ordered Si₀.₅Ge₀.₅ [R3̄m], biaxial ε_∥ = -1%, (0001) plane by SevenNet-l3i5 (machine-learned potential) => strain energy E_s 2.282 meV/atom, average in-plane stress (tensile positive) -1.694 GPa
Cd1 S3 Zn2 [P3m1], -1.2% strain applied along the [11̄00] axis by r2SCAN => volume per atom 21.3 A^3/atom